Computed values

| Formula | Case | Functional | Remark | Calculated mean energy of the lowest impurity band in the gap (above the valence band edge) [eV] | Calculated bottom of the lowest impurity band in the gap (above the valence band edge) [eV] | Calculated top of the lowest impurity band in the gap (above the valence band edge) [eV] | Filling of the lowest impurity band in the gap [%] | Share on Pb of the lowest impurity band in the gap [%] | Share on Pb's neighbors of the lowest impurity band in the gap [%] |
|---|---|---|---|---|---|---|---|---|---|
| heavily lead-doped 3C-SiC (F-43m, doping concentration 1.5×10²¹ cm⁻³, 3.12% C-site substitution) | periodic neutral impurities, r2SCAN lattice of the undoped host, spin-orbit coupling neglected | HSE06 on r²SCAN geometries | not checked against measurements; the valence band edge is ill-defined | 0.56 | 0.56 | 1.29 | 100 | 34 | 24 |